DFT results

GeSi3 (space group I-42d); SCAN; harmonic average of the effective mass of holes over crystal directions: 0.199 m_e
CsRbAgCuTe2 (space group P-6m2, #187), 2 + 2 superlattice; r²SCAN; harmonic average of the effective mass of holes over crystal directions: 0.198 m_e
Na2SrSeS (space group P3m1, #156), 1 + 1 superlattice; GGA-PBEsol (remark: doubtful); harmonic average of the effective mass of holes over crystal directions: 0.812 m_e
AgScS2 (space group I-42d, #122); HLE17; harmonic average of the effective mass of holes over crystal directions: 1.646 m_e
indium monobromide (InBr) (space group Fm-3m, #225); HISS; harmonic average of the effective mass of holes over crystal directions: 0.287 m_e
BaLiCuO2 (space group Imma, #74), 1 + 1 superlattice; GGA-PBEsol; harmonic average of the effective mass of holes over crystal directions: 0.875 m_e
AlGaTeSSe (space group Cc), 1 + 1 superlattice; r²SCAN; harmonic average of the effective mass of holes over crystal directions: 0.591 m_e
LiHg2InS4 (space group I-4); DFT-LDA; harmonic average of the effective mass of holes over crystal directions: 0.319 m_e
Na2SrCaSb2 (space group P-4m2, #115), 3 + 3 superlattice; HSE; harmonic average of the effective mass of holes over crystal directions: 2.695 m_e
Cu2AlGaO4 (space group P2/m, #10), 1 + 1 superlattice; r²SCAN (remark: doubtful); harmonic average of the effective mass of holes over crystal directions: 1.144 m_e
stannite copper cadmium germanium sulfide; GGA-PBEsol; harmonic average of the effective mass of holes over crystal directions: 0.211 m_e
Cd3Zn3SeSTe4 (space group P1, #1), 2 + 2 superlattice; GGA-PBEsol (remark: doubtful: the gap is so narrow that the bands may be inverted); harmonic average of the effective mass of holes over crystal directions: 0.147 m_e
CdSiAsP (space group I212121, #24), 1 + 1 superlattice; LMBJ; harmonic average of the effective mass of holes over crystal directions: 0.323 m_e
Pb2Mg2Sn2Te3Se3 (space group Pc, #7), 2 + 2 superlattice; rMS-RPBEl; harmonic average of the effective mass of holes over crystal directions: 0.202 m_e
InBiV2O8 (space group P2/c, #13), 2 + 2 superlattice; r²SCAN; harmonic average of the effective mass of holes over crystal directions: 0.986 m_e; median photon energy of the optical transitions: 6.056 eV
MgCdHg2Se4 (space group Pmm2, #25); r²SCAN; harmonic average of the effective mass of holes over crystal directions: 0.169 m_e
InNbO4 (space group Cmcm); MVS; harmonic average of the effective mass of holes over crystal directions: 1.382 m_e
Ge4SeSTe2 (space group Pm, #6), 1 + 1 superlattice; mTASK; harmonic average of the effective mass of holes over crystal directions: 0.331 m_e; median photon energy of the optical transitions: 3.581 eV
MgZnC (space group P4/mmm, #123), 2 + 2 superlattice; GGA-PBEsol; harmonic average of the effective mass of holes over crystal directions: 0.240 m_e; Voigt–Reuss–Hill shear modulus: 80.36 GPa; Hill Young's modulus EH: 196.8 GPa; median photon energy of the optical transitions: 4.149 eV; Poisson's ratio νH in the Hill approximation: 0.225; longitudinal sound speed in the polycrystalline material: 6.994 km s⁻¹
Cd2MgSe2Te (space group Imm2); GGA-PBEsol; harmonic average of the effective mass of holes over crystal directions: 0.245 m_e
gallium orthovanadate (GaVO4) (space group P2/c, #13); BEEF-vdW (remark: doubtful); harmonic average of the effective mass of holes over crystal directions: 1.126 m_e
Ag2Au2SnGeO4 (space group C2), 1 + 1 superlattice; GGA-PBEsol; harmonic average of the effective mass of holes over crystal directions: 0.411 m_e
AgCuAlGaSe2Te2 (space group P2, #3), 2 + 2 superlattice; r²SCAN; harmonic average of the effective mass of holes over crystal directions: 0.289 m_e
AgAuP2O4 (space group Pm, #6), 1 + 1 superlattice; rev-vdW-DF2 (remark: doubtful); harmonic average of the effective mass of holes over crystal directions: 0.243 m_e